First-principles data

According to r2SCAN+D3, zinc-blende InAs (F4̄3m) has a longitudinal speed of sound of 4.19 km/s, a transverse speed of sound of 2.28 km/s and a Debye temperature of 246 K. In experiments on it, the longitudinal speed of sound is 4.35 km/s, the transverse speed of sound is 2.35 km/s and the Debye temperature is 249 K (sphalerite, 0 K).